Computed values

| crystal | system | method | remark | result |
|---|---|---|---|---|
| bare amorphous Al2O3 | etch step *AlCl + HCl(g) → *AlCl-Cl + H (on 1 Cl) (HCl splitting its H-Cl bond; once the site has reacted with 1 HCl), at a site with one Al that starts bonded to O at 1.71, O at 1.79, O at 1.82 and Cl at 2.11 Å, 1.11 nm² cell | r2SCAN+rVV10 | one patch of a glass that a learned potential made; charges from the smooth valence density | atoms-in-molecules charge on the reacting oxygen atom in the transition structure -1.66 e; atoms-in-molecules charge on the reacting aluminum atom in the transition structure 2.48 e; atoms-in-molecules charge on the reacting chlorine atom in the transition structure -0.52 e; atoms-in-molecules charge on the reacting hydrogen atom in the transition structure 0.41 e |
| α-cristobalite SiO2(101) surface with 4.9 single silanol groups/nm² | reaction O-SiH3* + MeNH2 → O-SiH2(NHMe)* + H2 (co-reactant's ligand exchange; following O-H* + SiH3(NiPr2) → O-SiH3* + HNiPr2; the grafted Si is bonded to one O of the surface), 1.63 nm² supercell | r2SCAN+rVV10 | charges from the smooth valence density | effective Bader charge at the TS geometry of the O atom taking part in the reaction -1.47 e; effective Bader charge at the TS geometry of the Si atom taking part in the reaction 2.86 e; effective Bader charge at the TS geometry of the N atom taking part in the reaction -1.50 e |